Calculated properties

Formula	Symmetry	Case	Functional	Remark	Energy of substitution [eV]
In2Ga3AlAs6 (indium gallium aluminum arsenide)	Pmm2	Sn(As) center (site 4 of 4), 1 in 12	DFT (PBEsol)	-	1.24
beta-KSiH3	Pnma	Ga(Si) center, 1 in 8	DFT (PBEsol)	-	0.87
wolframite-type InVO4	P2/c	Mn substituting for V, 1 in 4	DFT (PBEsol)	-	3.62
Zr2Ti3Si4 (zirconium titanium silicide)	P2_1/c	In(Si) center (next to 1 Si, 5 Ti and 3 Zr), 1 in 16	vdW-DF-C09	doubtful: it includes the strain energy of another functional's geometry	2.56